Computed values

compound, space group, theory, calculated largest spacing between adjacent energy levels near the Fermi level [eV], calculated E_gap (HOMO-LUMO) [eV]
In8P4As3Sb, "P3m1, No. 156", SCAN0, 0.599, 0.599